Calculated properties

We ran r2SCAN+U on PbMn4O8 (C2/m) and found that its bulk modulus is 83 GPa.